## adsorbed NH3 on bare Ru(0001), adsorbed as the whole molecule, 0.99 per square nanometre
RPBE results
remark: the same calculation in r2SCAN+rVV10 missed its lab check
adsorbate binding energy Eb (more negative = stronger binding): -0.68 eV